First-principles data

* dried a-SiO2 with strained, exposed Si sites and 1.4 free OH/nm², reaction GeCl4 → GeCl3* + Cl* (opening one of the surface's Si-O bonds), 1.45 nm² cell, gas at 10 Pa: transition-state theory on ωB97M-V//r2SCAN+rVV10 (remark: r2SCAN+rVV10 missed its lab check on sticking probabilities; one patch of a glass that a learned potential made; the slab has a lower form; with estimated vibrations) decadic logarithm of the rate coefficient in s⁻¹ for reaction out of the adsorbed state at 250 °C 6.2
* low-density amorphous structure of InGaZnO4 at 5.24 grams per cubic centimetre, O atom (bonded to 2 In and 1 Ga; to 1 In and 2 Ga without the defect; 1.96 Å from the defect) at an O vacancy (charge +2; the missing O was bonded to 2 In, 1 Ga and 1 Zn; nearest metals Zn at 1.9 Å, Ga at 2.0 Å, In at 2.3 Å, In at 3.1 Å and In at 3.6 Å): DFT (r2SCAN) (remark: such values missed their lab check; a learned potential made the glass; includes a lasting rearrangement of the glass) ¹⁷O quadrupolar coupling constant C_Q 4.41 MHz, electric field gradient asymmetry parameter 0.82
* a free-standing (100) film of 6 cation layers cut from polar orthorhombic (Pca21) HfO2, polar axis c, with 1 HCl taken up on each face per 25 Å² cell: one-shot HSE06 on r2SCAN+rVV10 orbitals and geometries (remark: not checked against measurements; sensitive to the arrangement of H) change in ionization potential relative to the bare film (from the bulk VBM, averaged over both surfaces) 0.45 eV
* EtCOOH adsorbed on Si(100)-(2×1), with one OH and one H on each dimer, and every OH on the same side of the row, coverage 0.85 per nm², reacted: 1 of its O on 1 Si, 1 of its C on 1 Si, inserted into a surface bond, and in the surface 1 Si-Si bond opened: RPBE-D3//r2SCAN+rVV10 (remark: not checked against measurements; other products may be lower) reactive adsorption energy relative to the gas-phase molecule (negative = exothermic) -0.44 eV
* CCHCHCHC(C)CHC* dissociation to CCHC(C)CHCHCC* + H* at the (0001) surface of ruthenium: optB88-vdW//rev-vdW-DF2 (remark: not checked against measurements) reaction energy E_rxn, non-interacting separate adsorbates 0.43 eV
* clean (110) facet of Mo, MoO2Cl2 adsorbed on a full inhibitor layer of CF3COOH (bound by CF3COOH → C2OF3* + O* + ½ H2; 3.9 per nm²), less one molecule per cell,, 1.54 nm² cell: rev-vdW-DF2//r2SCAN+rVV10 (remark: not checked against measurements) ΔE_ads for the molecularly adsorbed state (negative = stable) -1.87 eV
* monoclinic zirconia (space group P2_1/c), Sn replacing Zr, charge -2: DFT (r2SCAN) Bader charge of one O atom 2.1 Å from the defect center -1.30 e, Bader charge of one O atom 2.2 Å from the defect center -1.29 e, Bader charge of one O atom 2.3 Å from the defect center -1.30 e, ⟨q_Bader⟩ over 3 O atoms at 2.5 Å from the defect centre -1.33 e, Bader charge of one O atom 2.6 Å from the defect center -1.34 e, Bader charge of one Zr atom 3.3 Å from the defect center 2.63 e